BaSe (Fm-3m), constrained to the BaTe lattice | PET-OMat-S (machine-learned potential) | modulus of rigidity (Hill average): 13.19 GPa | modulus of elasticity (Hill average): 29.98 GPa | C11: 26.83 GPa | C12: 7.19 GPa | C44: 16.08 GPa | isotropic Poisson ratio (VRH): 0.136
Cu2InGaO4 (P-3m1) | DFT-LDA | modulus of rigidity (Hill average): 45.06 GPa | modulus of elasticity (Hill average): 123.3 GPa | C11: 199.8 GPa | C12: 92.10 GPa | C13: 122.8 GPa
MoWCo4 (F-43m) | EAM (force field) | modulus of rigidity (Hill average): 77.48 GPa | modulus of elasticity (Hill average): 205.3 GPa | C11: 276.1 GPa | C12: 155.2 GPa | C44: 91.45 GPa
Pt6InBi (P4/mmm) | PET-MAD-S 1.6 (machine-learned potential) | modulus of rigidity (Hill average): 58.01 GPa | modulus of elasticity (Hill average): 156.9 GPa | C11: 233.9 GPa | C12: 152.3 GPa | C13: 146.2 GPa | C33: 238.3 GPa